According to rev-vdW-DF2, one Ir-for-Si substitution 4.5 Å deep in IrSi(011) with Si termination (axes chosen so that b < a < c) (remark: this method missed its lab check on pure metals; a whole plane shifted sideways, so it may depend on the slab's size) has a substitution energy (Ir taken from solid Ir, Si returned to solid Si) of 3.15 eV.
According to BEEF-vdW on rescaled rev-vdW-DF2 geometries, scandium incorporated at one Al lattice site 2.3 Å beneath the Al-terminated (001) surface of CuAl2 (θ) (remark: the same calculation in rev-vdW-DF2 missed its lab check on pure metals) has a substitution energy (Sc taken from solid Sc, Al returned to solid Al) of -0.56 eV and a segregation energy (from the like site 4.7 Å deep, negative if this site is favored) of 0.23 eV.
According to r2SCAN meta-GGA, Sn at an Cu site in a-Cu50Zr50 (mean across local environments, one per site) (remark: not checked against measurements; a learned potential made the glass) has a substitution energy (against bulk Sn and bulk Cu) of -0.48 eV.
According to RPBE on rescaled rev-vdW-DF2 geometries, Ti substituting for one Ru atom at a depth of 2.3 Å in Ru(10-11) (remark: the same calculation in rev-vdW-DF2 missed its lab check on pure metals) has a substitution energy (Ti taken from solid Ti, Ru returned to solid Ru) of -1.30 eV and a segregation energy (from the like site 4.4 Å deep, negative if this site is favored) of -0.26 eV.
According to r2SCAN+rVV10 on rescaled rev-vdW-DF2 geometries, Sc in place of one W atom 3.1 Å below the W(100) surface (remark: the same calculation in rev-vdW-DF2 missed its lab check on pure metals) has a substitution energy (Sc taken from solid Sc, W returned to solid W) of 0.27 eV and a segregation energy (from the like site 4.6 Å deep, negative if this site is favored) of -0.54 eV.
At the r2SCAN+rVV10 on rescaled rev-vdW-DF2 geometries level, substitutional Rh at the Ru site 2.1 Å below the Al/Ru-terminated RuAl(110) surface (remark: the same calculation in rev-vdW-DF2 missed its lab check on pure metals; the slab may have a lower magnetic state) shows a substitution energy (Rh taken from solid Rh, Ru returned to solid Ru) of -1.01 eV and a segregation energy (from the like site 4.2 Å deep, negative if this site is favored) of 0.05 eV.
According to PBEsol on r2SCAN geometries, Re at an Ni site in a-Ni50Ta50 (mean across local environments, one per site) (remark: not checked against measurements; a learned potential made the glass; only 2 sites gave a value) has a substitution energy (against bulk Re and bulk Ni) of 0.70 eV.
At the r2SCAN+rVV10 on rescaled rev-vdW-DF2 geometries level, Nb substituting for one Si atom in the outermost atomic layer of Si-terminated PtSi(011) (axes chosen so that b < a < c) (remark: the same calculation in rev-vdW-DF2 missed its lab check on pure metals; magnetic, but relaxed without spin) shows a substitution energy (Nb taken from solid Nb, Si returned to solid Si) of 2.10 eV and a segregation energy (from the like site 5.1 Å deep, negative if this site is favored) of 0.17 eV.
According to BEEF-vdW on rescaled rev-vdW-DF2 geometries, one substitutional Pd at a first-layer Ti site on Si/Ti-terminated TiSi2(131) (C54 structure) (a < b < c setting) (remark: the same calculation in rev-vdW-DF2 missed its lab check on pure metals) has a substitution energy (Pd taken from solid Pd, Ti returned to solid Ti) of -0.42 eV and a segregation energy (from the like site 4.6 Å deep, negative if this site is favored) of -1.69 eV.
At the BEEF-vdW on rescaled rev-vdW-DF2 geometries level, H in place of one Si atom 1.9 Å below the Si-terminated TaSi2(10-12) surface (H sits at the side of the vacancy, whose formation is included) (remark: the same calculation in rev-vdW-DF2 missed its lab check on pure metals; metastable, as a structure with a displaced host atom lies over 1 eV lower) shows a substitution energy (H taken from gaseous ½ H2, Si returned to solid Si) of 2.70 eV and a segregation energy (from the like site 4.2 Å deep, negative if this site is favored) of 0.10 eV.
At the RPBE on rescaled rev-vdW-DF2 geometries level, one ruthenium atom incorporated substitutionally on the tantalum sublattice 0.6 Å beneath the epsilon-TaN(10-11) surface terminated by nitrogen (remark: the same calculation in rev-vdW-DF2 missed its lab check on pure metals) shows a substitution energy (Ru taken from solid Ru, Ta returned to solid Ta) of 1.92 eV and a segregation energy (from the like site 3.7 Å deep, negative if this site is favored) of -2.12 eV.
At the PBEsol on r2SCAN geometries level, Si at an Ru site in a-Ru50Zr50 (mean across local environments, one per site) (remark: not checked against measurements; a learned potential made the glass) shows a substitution energy (against bulk Si and bulk Ru) of -1.19 eV.
According to RPBE on rescaled rev-vdW-DF2 geometries, Pd in place of one Co atom 0.9 Å below the Co/Si-terminated CoSi(100) surface (remark: the same calculation in rev-vdW-DF2 missed its lab check on pure metals; the clean slab may be magnetic) has a substitution energy (Pd taken from solid Pd, Co returned to ferromagnetic solid Co) of 0.09 eV.
According to PBEsol on r2SCAN geometries, K on W's site in amorphous W4N (mean over sites) (remark: not checked against measurements; a learned potential made the glass) has a substitution energy (against bulk K and bulk W) of 5.70 eV.
According to r2SCAN meta-GGA, La on Pd's site in amorphous Pd80Si20 (mean over sites) (remark: not checked against measurements; a learned potential made the glass) has a substitution energy (against bulk La and bulk Pd) of -1.03 eV.
At the r2SCAN meta-GGA level, Na at an Ti site in a-Ru50Ti50 (mean across local environments, one per site) (remark: not checked against measurements; a learned potential made the glass; only 1 site gave a value) shows a substitution energy (against bulk Na and bulk Ti) of 3.28 eV.
At the PBEsol on r2SCAN geometries level, P at an Ta site in a-Ta40W35Si25 (mean across local environments, one per site) (remark: not checked against measurements; a learned potential made the glass; only 2 sites gave a value) shows a substitution energy (against bulk P and bulk Ta) of 0.82 eV.
According to RPBE on r2SCAN geometries, Sn at an Ta site in a-Ni50Ta50 (mean across local environments, one per site) (remark: not checked against measurements; a learned potential made the glass; only 2 sites gave a value) has a substitution energy (against bulk Sn and bulk Ta) of 0.18 eV.
At the r2SCAN+rVV10 on rescaled rev-vdW-DF2 geometries level, the ScSi(010) slab with one Ga atom substituted at the Si site 0.4 Å below its Sc-terminated surface (c < a < b setting) (remark: the same calculation in rev-vdW-DF2 missed its lab check on pure metals; run without spin, though it may be magnetic) shows a substitution energy (Ga taken from gaseous GaH3 minus 3/2 H2, Si returned to solid Si) of -1.48 eV and a segregation energy (from the like site 5.4 Å deep, negative if this site is favored) of -0.26 eV.
At the RPBE on rescaled rev-vdW-DF2 geometries level, one Ti dopant at a first-layer Mo lattice site of the Mo(111) slab (remark: the same calculation in rev-vdW-DF2 missed its lab check on pure metals) shows a substitution energy (Ti taken from solid Ti, Mo returned to solid Mo) of -0.72 eV and a segregation energy (from the like site 5.2 Å deep, negative if this site is favored) of -0.20 eV.
According to rev-vdW-DF2, Nb on one Ti site 4.2 Å below the TiN(100) surface (remark: this method missed its lab check on pure metals; run without spin, though it may be magnetic) has a substitution energy (Nb taken from solid Nb, Ti returned to solid Ti) of 1.52 eV.
At the BEEF-vdW on rescaled rev-vdW-DF2 geometries level, Nb_Al in CoAl(110) (top surface layer, Al/Co-terminated) (remark: the same calculation in rev-vdW-DF2 missed its lab check on pure metals) shows a substitution energy (Nb taken from solid Nb, Al returned to solid Al) of 0.69 eV and a segregation energy (from the like site 4.1 Å deep, negative if this site is favored) of -0.30 eV.
At the PBEsol on r2SCAN geometries level, Pt at an W site in a-W64B20N16 (mean across local environments, one per site) (remark: not checked against measurements; a learned potential made the glass) shows a substitution energy (against bulk Pt and bulk W) of 0.24 eV.
According to RPBE on r2SCAN geometries, Y on Ni's site in amorphous Ni50Ta50 (mean over sites) (remark: not checked against measurements; a learned potential made the glass; only 2 sites gave a value) has a substitution energy (against bulk Y and bulk Ni) of 2.39 eV.
At the rev-vdW-DF2 level, substitutional Sn replacing one Si atom in the outermost plane of the Si-terminated hexagonal MoSi2(10-11) surface (remark: this method missed its lab check on pure metals) shows a substitution energy (Sn taken from solid α-Sn, Si returned to solid Si) of -0.45 eV and a segregation energy (from the like site 4.5 Å deep, negative if this site is favored) of -2.43 eV.
At the RPBE on r2SCAN geometries level, P at an W site in a-WSi2 (mean across local environments, one per site) (remark: not checked against measurements; a learned potential made the glass) shows a substitution energy (against bulk P and bulk W) of 1.31 eV.
At the PBEsol on r2SCAN geometries level, Ge at an Cu site in a-Cu50Ta50 (mean across local environments, one per site) (remark: not checked against measurements; a learned potential made the glass; only 2 sites gave a value) shows a substitution energy (against bulk Ge and bulk Cu) of -0.74 eV.
At the BEEF-vdW on rescaled rev-vdW-DF2 geometries level, S in place of one Si atom 1.6 Å below the Ni/Si-terminated NiSi(010) surface (axes b < a < c) (remark: the same calculation in rev-vdW-DF2 missed its lab check on pure metals; metastable, as the impurity lies lower away from the site) shows a substitution energy (S taken from gaseous H2S minus H2, Si returned to solid Si) of 0.92 eV and a segregation energy (from the like site 5.0 Å deep, negative if this site is favored) of -0.15 eV.
At the rev-vdW-DF2 level, the Rh_Ni defect at a site 3.4 Å under the (100) surface of ferromagnetically ordered Ni (remark: this method missed its lab check on pure metals) shows a substitution energy (Rh taken from solid Rh, Ni returned to ferromagnetic solid Ni) of 0.15 eV and a segregation energy (from the like site 5.2 Å deep, negative if this site is favored) of 0.00 eV.
According to RPBE on rescaled rev-vdW-DF2 geometries, substitutional Pd at the Rh site 2.3 Å below the Al/Rh-terminated RhAl(110) surface (remark: the same calculation in rev-vdW-DF2 missed its lab check on pure metals) has a substitution energy (Pd taken from solid Pd, Rh returned to solid Rh) of 0.36 eV and a segregation energy (from the like site 4.3 Å deep, negative if this site is favored) of -0.22 eV.
According to RPBE on r2SCAN geometries, Au at an W site in a-W50Si20N30 (mean across local environments, one per site) (remark: not checked against measurements; a learned potential made the glass) has a substitution energy (against bulk Au and bulk W) of 1.67 eV.
According to PBEsol on r2SCAN geometries, V at an W site in a-Ni55W45 (mean across local environments, one per site) (remark: not checked against measurements; a learned potential made the glass; only 1 site gave a value) has a substitution energy (against bulk V and bulk W) of -0.26 eV.